Simulation summary

Q: What does DFT-HSE06 give for the (Al(Hf)–Ga(Hf)) defect complex in HZO (Pc) (polar orthorhombic phase, Hf and Zr in alternate (001) planes, charge -1, spin 1/2, about C1 symmetry, nucleus: O with 1 Al at 2.04 Å, 1 Hf at 2.05 Å, 1 Zr at 2.18 Å and 1 O at 2.23 Å, 2.23 Å from the atom with the most spin) (remark: this charge is never the stable one)?
A: The isotropic ¹⁷O hyperfine coupling a is -66.3 MHz, the axial ¹⁷O hyperfine coupling b (A∥ = a + 2b) is -40.6 MHz, the quadrupole coupling eQVzz/h of ¹⁷O is -2.79 MHz, the field-gradient asymmetry η is 0.43, the net spin on the atom (in its Voronoi cell) is 0.243 electrons and the net s spin on the atom (in its PAW sphere) is 0.010 electrons.

Task: estimate the DFT-PBEsol result for the band of the symmetric N-H stretch of hydrogen-bonded NH2 bonded to Si (2 modes per cell) at the reacting site before the step N-H* + SiMe3(NMe2) → N-SiMe3* + HNMe2 on β-phase Si3N4 (10-10) surface with areal densities of 4.5 NH2/nm² and 4.5 NH/nm² (1.3 nm² cell) (remark: not checked against measurements; rough, from few k-points).
Answer: infrared intensity (per cell, summed over both in-plane directions) 570 km/mol

Q: What does LAK with a full core hole on r²SCAN geometries give for the mean spectrum of 8 random O atoms in amorphous In-Zn oxide (In:Zn = 1:5) (defect-free, quenched sample 5, 1 eV broadening, energy scale calibrated to ZnO's measured peak) (remark: such values missed their lab check; a learned potential made the glass)?
A: The onset of the O K-edge absorption (where the cross-section reaches 0.25 Mb) is 531.85 eV, the centroid of the O K-edge absorption (over 528 to 548 eV) is 538.45 eV, the peak energy of the O K-edge absorption (1st of 2 peaks) is 534.7 eV and the peak energy of the O K-edge absorption (2nd of 2 peaks) is 537.3 eV.

Task: estimate the rev-vdW-DF2 result for the reaction Co(iPr-amd)2* → Co(CH3CH(CH3)NC(CH2)NCH(CH3)CH3)(iPr-amd)* + H* on Si-terminated CoSi2(111) precovered with 4.0 I per nm² (1.49 nm² cell, iPr-amd: N,N'-diisopropylacetamidinate) (remark: this method missed its lab check on clean surfaces' barriers; any barrier to entering the layer is left out).
Answer: energy of the transition state relative to the gas-phase reactant 0.09 eV

Task: estimate the r²SCAN+rVV10 result for amorphous Si2N2O with 1.7 NH2/nm², 3.4 OH/nm² and 3.4 NH/nm², after uptake of 5.1 HF/nm² (1.18 nm² cell) (remark: a rebuilt layer, which a real surface needn't reach; from a provisional projection; one patch of a glass that a learned potential made; the starting surface has a lower form).
Answer: mean ICOHP of the intact back bonds to N before the modification (lifted surface Si bonded to 1 F of the added atoms) -8.19 eV and mean ICOHP of the intact back bonds to N after the modification (lifted surface Si bonded to 1 F of the added atoms) -8.44 eV

Task: estimate the PW6B95-D3(BJ)//ωB97X-D3(BJ) result for gaseous Ir(SiHCl2)Cl2 (remark: the singlet is spin-contaminated, so the true gap may be twice this; strong spin-orbit coupling is left out).
Answer: energy of the singlet relative to the triplet 16.8 kJ/mol

Task: estimate the DFT-r2SCAN result for the (Cl(O)–Nb(Zr)) defect complex in m-zirconia (in its lowest form at each charge) (remark: not checked against measurements).
Answer: transition level above valence band (+1/0) 3.22 eV, pressure coefficient of the transition level's height above the valence band (+1/0) 16 meV/GPa and pressure coefficient of the transition level's depth below the conduction band (+1/0) -15 meV/GPa

Q: What does PBEsol ΔSCF on r²SCAN+rVV10 geometries give for a surface Hf atom (bonded to 4 O, and to 2 O of the adsorbate; 0.7 Å below the adsorbate-free surface's top heavy atom) beside reacted hexafluoroacetylacetone (enol) (split into C5HF6O2 (on Hf and O) and H (on O)) on bare, unpassivated (001) surface of the monoclinic polymorph of HfO2 (coverage 0.95 per nm²) (remark: its lab check passed, but had no case like this; the surface is metastable, as it has a lower form; its calibration, in a metal, may not carry over; other products may be lower; less sure for a transition metal in a compound)?
A: The core-level Hf 4f7/2 binding energy (from the vacuum level of the adsorbate-free surface, calibrated to one measured line) is 21.51 eV.

Q: What does CCSD(T)//ωB97X-D3(BJ) give for the gas-phase dissociative electron attachment e⁻ + SeMe(NHtBu) → SeMe⁻ + NHtBu (remark: not checked against measurements)?
A: The thermochemical threshold energy at 0 K is 0.61 eV.

Task: estimate the r²SCAN+rVV10//rev-vdW-DF2 result for the elementary step CH3CH(CH3)OH* → CH3CH(CH2)OH* + H* on CH2CHCH2-covered Rh(111) with 3.0 preadsorbed CH2CHCH2 per nm² (1.01 nm² cell) (remark: the same calculation in rev-vdW-DF2 missed its lab check on clean surfaces' barriers; the slab's lower magnetic state isn't used; it binds differently on the clean surface).
Answer: energy of the transition state less that on the clean surface, both relative to the gas 0.39 eV

Task: estimate the r²SCAN on HSE06 geometries result for Fe(B) in boron nitride (F-43m) (charge -1, spin 2, about D2d symmetry, nucleus: N with 3 B at 1.50 to 1.51 Å and 1 Fe at 1.84 Å, 1.84 Å from the atom with the most spin, mean of 4 alike).
Answer: quadrupole coupling eQVzz/h of ¹⁴N -2.34 MHz and net spin on the atom (in its Voronoi cell) 0.104 electrons

Task: estimate the DFT-HSE06 result for V_In + H near the interface of a-HfO2 on a-In2O3 (0.8 Å into the amorphous In2O3 from interface 1) (remark: one site in one model; not checked against measurements).
Answer: binding energy (positive if bound) relative to interstitial H 4.9 Å into the amorphous In2O3 (Fermi level at the CBM of amorphous In2O3) 0.40 eV

Task: estimate the transition-state theory on PBEsol result for a tantalum adatom on zirconium (0001) (remark: the same calculation in r2SCAN+rVV10 missed its lab check on barriers; the search for paths was incomplete).
Answer: rate per path of hopping in the easiest direction (25 °C) 4e+08 s⁻¹, rate per path of hopping in the easiest direction (100 °C) 2e+09 s⁻¹, rate per path of hopping in the easiest direction (250 °C) 1.3e+10 s⁻¹ and rate per path of hopping in the easiest direction (400 °C) 3.5e+10 s⁻¹

Q: What does HSE06-D3(BJ)//r²SCAN+rVV10 give for the etch step (*NH)SiF(CH3)2 + HF(g) → *NH2 + SiF2(CH3)2(g) (HF breaking the last Si-N back bond) on α-cristobalite SiO2(101) surface with 4.9 single silanols/nm² (1.63 nm² cell) (remark: r2SCAN+rVV10 missed its lab check on barriers)?
A: The activation barrier (from the adsorbed state) is 0.63 eV, the transition-state energy (relative to the separated reactants) is 0.29 eV and the reverse barrier (from the adsorbed products) is 1.23 eV.

Task: estimate the CCSD(T) with measured sublimation enthalpies and rev-vdW-DF2's formation energy of the solid result for the reaction Ti(N(CH3)2)3Cp(g) + 2 SiH3N(CH3)2(g) → TiSi2(s) + CpH(g) + 5 CH3NCH2(g) + 5 H2(g).
Answer: reaction enthalpy at 298 K 6.04 eV

Task: estimate the LAK on r²SCAN geometries result for an H atom (neighbours Zn at 1.57 Å (which has 3 O), Zn at 1.73 Å (4 O); nearest O at 2.55 and 2.67 Å) at an O vacancy holding one H (charge -1; as H on metal; the missing O was bonded to 1 Ga and 2 Zn; nearest metals Zn at 1.5 Å, Zn at 2.1 Å, Ga at 2.7 Å, Ga at 2.9 Å and Ga at 3.4 Å) in amorphous gallium zinc oxide with an atomic Ga:Zn ratio of 1:1 (remark: such values missed their lab check, which had only other elements; a learned potential made the glass; metals trap two of the electrons).
Answer: quadrupole coupling C_Q of ²H 0.085 MHz and field-gradient asymmetry η 0.26

Q: What does harmonic transition-state theory on rev-vdW-DF2 give for the elementary step N2O* → NO* + N* on PF3-covered Ir(111) with 2.9 preadsorbed PF3 per nm² (1.03 nm² cell) (remark: this method missed its lab check on clean surfaces' barriers; the barrier may be too high, as the path starts above the reactants' lowest state; the saddle has no imaginary mode on a rigid slab; an earlier saddle may be higher)?
A: The log10 of the forward rate constant in s⁻¹ (200 °C) is 8.0, the log10 of the forward rate constant in s⁻¹ (300 °C) is 8.9, the log10 of the forward rate constant in s⁻¹ (400 °C) is 9.5, the log10 of the backward rate constant in s⁻¹ (300 °C, per site at unit coverages) is -1.2 and the log10 of the reaction probability per collision from the gas (300 °C, if the layer doesn't block it) is -2.0.

Q: What does r²SCAN on HSE06 geometries give for Pt(C) in carbon (Fd-3m) (charge -2, spin 1, about C3v symmetry) (remark: the ground state is unsure)?
A: The net spin on all the C atoms is 1.42 electrons and the net spin on all the Pt atoms is 0.58 electrons.

Q: What does PBEsol ΔSCF on r²SCAN+rVV10 geometries give for a Zr atom (in Cl3Zr; bonded to 3 Cl, and to 3 N of the surface) of the adsorbed product of the step N-H* + ZrCl4 → N-ZrCl3* + HCl on (111) face of TiN with NH filling all positions of the missing next nitrogen layer (coverage 1.08 per nm²) (remark: its lab check passed, but had no case like this; an idealized termination; its calibration, in a metal, may not carry over; the product may have lower forms; less sure for a transition metal in a compound)?
A: The core-level Zr 3d5/2 binding energy (from the Fermi level, calibrated to one measured line) is 180.79 eV.

Task: estimate the RPBE result for the (In(Pt)–V(Pt)) defect complex in face-centered cubic platinum (in the lowest form on its migration path) (remark: the same calculation in PBEsol missed its lab check).
Answer: lowest principal value of the elastic dipole (positive if it expands the crystal) -5.2 eV, middle principal value of the elastic dipole (positive if it expands the crystal) -3.4 eV and highest principal value of the elastic dipole (positive if it expands the crystal) -2.9 eV

Task: estimate the r²SCAN+rVV10 result for initially bare Ta(110), after adsorbing 4.3 Cl per nm² (0.92 nm² cell) (remark: from a provisional projection).
Answer: mean ICOHP of the intact back bonds to Ta before the modification (surface Ta bonded to 1 Cl of the added atoms) -2.38 eV and mean ICOHP of the intact back bonds to Ta after the modification (surface Ta bonded to 1 Cl of the added atoms) -2.30 eV

Q: What does r²SCAN ΔSCF on HSE06 geometries give for a Ge atom (bonded to 3 Si at 2.38 to 2.41 Å and 1 Ge at 2.43 Å; 4.8 Å from the defect's centre; 6.2 Å into the Si0.75Ge0.25 from the interface) at interstitial H (charge -1; 8.7 Å into the Si0.75Ge0.25 from the interface) in a stack of SiO2-capped Si0.75Ge0.25(001) pseudomorphically strained to silicon (remark: atoms' shifts narrowly missed their lab check; one small model of the interface; the alloy is an ordered stand-in)?
A: The core-level Ge 2p binding-energy shift (relative to the same atom without the defect) is -0.38 eV.

Q: What does binary-encounter-Bethe (BEB) theory on G0W0 levels//ωB97X-D3(BJ) give for gaseous SnCl4(py) (name: tetrachloro(pyridine)tin) (remark: not checked against measurements)?
A: The total electron-impact ionization cross section at 100 eV is 28.9 Å², the total electron-impact ionization cross section at 200 eV is 22.4 Å², the total electron-impact ionization cross section at 500 eV is 12.9 Å² and the total electron-impact ionization cross section at 1000 eV is 7.75 Å².

Q: What does r²SCAN+rVV10 give for the band of the rock of CH3 bonded to N (mixed with the umbrella of CH3 bonded to Si; the highest in wavenumber of 3 such; one mode per cell) at the reacting site after the step SiMe3* → SiMe2* + Me* (earlier: SiMe3(NMe2) dissociates at its bond to NMe2) on adsorbate-free Al(111) (1.1 nm² cell) (remark: the product may have lower forms)?
A: The share of the named motion in the band is 63 %.

Q: What does HSE06+rVV10 on r²SCAN+rVV10 geometries give for isolated Zr atom on substrate-free 1H-MoTe2 single layer with a through-thickness Te divacancy, one Te atom missing from each face at the same lateral site (remark: the same calculation in r2SCAN+rVV10 missed its lab check)?
A: The energy relative to the free atom (at the transition state for passing through) is -5.76 eV and the energy relative to an adatom on the pristine sheet (at the transition state for passing through) is -3.17 eV.

Task: estimate the HSE06 ΔSCF result for a Hf atom (bonded to 6 O at 1.93 to 2.57 Å; 4.6 Å from the defect's centre; 1.4 Å into the orthorhombic Hf0.5Zr0.5O2 from the interface) at an O vacancy with added H (charge +3; 1.4 Å into the amorphous SiO2 from the interface) in a stack of orthorhombic Hf0.5Zr0.5O2(100) on amorphous SiO2 (remark: atoms' shifts narrowly missed their lab check; one small model of the interface; the alloy is an ordered stand-in; includes a wider rearrangement of the stack; atoms move off their sites; the passivant doesn't stay bonded at the defect; the frozen core made Hf's shifts 21% too large in test molecules).
Answer: core-level Hf 4f binding-energy shift (relative to the same atom without the defect) 0.49 eV

Task: estimate the r²SCAN+rVV10 result for one triplet O2 molecule in glassy Y2O3 (at one cell's lowest site, centred 1.03 Å from the nearest atom of the undisturbed glass, closest contact O to Y 2.47 Å) (remark: not checked against measurements; a learned potential made the glass; bonds of the glass change; the search can miss sites where the gas takes an electron or reacts; the gas is partly an ion, which semilocal DFT favours; some of the gas's spin passes to the glass; another electronic state may be lower).
Answer: solution energy (from the free gas, negative if bound) -0.07 eV and zero-point correction to the solution energy 0.04 eV

Task: estimate the HSE06 on r²SCAN geometries result for MgZnO2 (Pmc21) with Ga replacing 12.5% of the Zn atoms, i.e. 2.6×10²¹ Ga atoms per cm³ (ordered alloy, periodic array of neutral dopants, at the undoped r2SCAN lattice, no spin-orbit coupling) (remark: not checked against measurements).
Answer: dopant scattering potential for electrons (rms matrix element times cell volume, between states 0.96 Å⁻¹ apart and 1.88 eV from the band edge) 26 eV Å³

Q: What does HSE06 on r²SCAN geometries give for an O atom (bonded to 1 Ga and 2 Zn; 3.81 Å from the defect) at an O vacancy (charge 0; the missing O was bonded to 2 Ga and 2 Zn; nearest metals Ga at 1.6 Å, Ga at 1.8 Å, Zn at 2.5 Å, Zn at 2.6 Å and Zn at 2.8 Å) in amorphous gallium zinc oxide with an atomic Ga:Zn ratio of 2:1 (remark: such values missed their lab check; a learned potential made the glass)?
A: The quadrupole coupling C_Q of ¹⁷O is 5.53 MHz.

Task: estimate the DFT-r2SCAN result for a Zn atom (bonded to 3 O and 1 H; to 4 O without the defect; 1.66 Å from the defect) at an O vacancy holding one H (charge -1; as H on metal; the missing O was bonded to 5 Zn; nearest metals Zn at 2.0 Å, Zn at 2.0 Å, Zn at 2.2 Å, Zn at 2.4 Å and Zn at 2.5 Å) in amorphous gallium zinc oxide with an atomic Ga:Zn ratio of 1:5 (remark: such values missed their lab check; a learned potential made the glass; it may ionize in a larger cell; metals trap two of the electrons, and in HSE06 such forms are almost never as stable as charge +1).
Answer: quadrupole coupling C_Q of ⁶⁷Zn 16.9 MHz and field-gradient asymmetry η 0.63

Task: estimate the DFT-r2SCAN result for an O atom (bonded to 3 Ga at 1.83 to 2.04 Å) in amorphous Ga-Zn oxide (Ga:Zn = 5:1) (defect-free, quenched sample 7) (remark: such values missed their lab check; a learned potential made the glass).
Answer: quadrupole coupling C_Q of ¹⁷O 6.86 MHz and field-gradient asymmetry η 0.08

Q: What does DFT-r2SCAN give for a free-standing 1.18 nm diameter [2-1-10] nanowire of TaSi2 (P6222) (36 atoms per repeat, as Ta12Si24, 300 K, current along the wire, by projection on atomic spheres) (remark: partly reconstructed from the ideal cut; magnetic here, unlike the bulk, perhaps spuriously)?
A: The share of the ballistic conductance (on the undercoordinated atoms) is 82.0 %.